First-principles data

Compound; Symmetry; System; Method; Remark; Result
Ge1 Sn1 Te2; R3m; (0001) in-plane biaxial strain of +2%; DFT (PBEsol); -; "E_strain 5.407 meV per atom; average in-plane stress (σxx + σyy)/2 (tensile > 0) 1.523 GPa"
Bi3 Sb1 Te6; R3m; (0001) in-plane biaxial strain of -0.5%; PET-MAD-S 1.6+D3(BJ) (machine-learned potential); -; "E_strain 0.284 meV per atom; average in-plane stress (σxx + σyy)/2 (tensile > 0) -0.268 GPa"
Mn2 O6 Ti1 Zr1; R3; uniaxial strain ∥ [1-100]: +1.5%; PET-OMat-S (machine-learned potential); -; "E_strain 1.492 meV per atom; uniaxial tensile stress (negative in compression) 2.621 GPa"
SrTiO3 (strontium titanium oxide); Amm2; uniaxial strain ∥ [001]: +3%; r2SCAN meta-GGA; -; "E_strain 7.158 meV per atom; uniaxial tensile stress (negative in compression) 6.157 GPa"
Rh1 Ru3; Pm-3m; (110) in-plane biaxial strain of +1%; PET-MAD-S 1.6 (machine-learned potential); -; "E_strain 4.649 meV per atom; average in-plane stress (σxx + σyy)/2 (tensile > 0) 5.437 GPa"
SnSiC2; P63mc; -1% uniaxial strain along [0001]; DFT (PBEsol); doubtful: it includes the strain energy of another functional's geometry; E_strain -0.081 meV per atom
Al2 N7 Sc5; R-3m; +2% uniaxial deformation along [0001], cell otherwise fixed; PET-MAD-S 1.6 (machine-learned potential); -; "E_strain 5.962 meV per atom; uniaxial tensile stress (negative in compression) 9.179 GPa"
Al2PAs; R3m; +1% biaxial strain in the (0001) plane; DFT (PBEsol); -; "E_strain 2.226 meV per atom; average in-plane stress (σxx + σyy)/2 (tensile > 0) 1.672 GPa"
Au1 I4 Li1; P21/c; (001) in-plane biaxial strain of +0.5%; PBE+D3(BJ); -; "E_strain 0.139 meV per atom; average in-plane stress (σxx + σyy)/2 (tensile > 0) 0.163 GPa"
BaPbO3 (barium plumbate); Imma; uniaxial strain ∥ [100]: -1.5%; r2SCAN meta-GGA; -; "E_strain 2.056 meV per atom; uniaxial tensile stress (negative in compression) -2.551 GPa"
Zn2As2O7 (zinc pyroarsenate); C2/m; (010) in-plane biaxial strain of -2%; PET-OMat-S (machine-learned potential); -; "E_strain 4.400 meV per atom; average in-plane stress (σxx + σyy)/2 (tensile > 0) -2.821 GPa"
Ge1 Sb2 Se1 Te3; -; two-dimensional structure, +1% in-plane biaxial strain; DFT (PBEsol); -; "E_strain 1.429 meV per atom; average in-plane stress σ2D (+ tensile, − compressive) 1.117 N/m"
WMoSe4; -; sheet, +0.8% biaxial strain in its plane; Stillinger-Weber (force field); -; "E_strain 1.781 meV per atom; average in-plane stress σ2D (+ tensile, − compressive) 1.119 N/m"
diopside (CaMgSi2O6); C2/c; +1.5% uniaxial strain along [010], other dimensions held; PET-OMat-S (machine-learned potential); -; "E_strain 1.236 meV per atom; uniaxial tensile stress (negative in compression) 2.288 GPa"
W4S7Se; P3m1; -3% uniaxial strain along [11-20]; MACE-MPA-0+D3(BJ) (machine-learned potential); -; "E_strain 13.14 meV per atom; uniaxial tensile stress (negative in compression) -7.893 GPa"
half-Heusler TiPtGe; F-43m; -1% biaxial strain in the (111) plane; HSE06 hybrid DFT; doubtful: it includes the strain energy of another functional's geometry; E_strain 4.808 meV per atom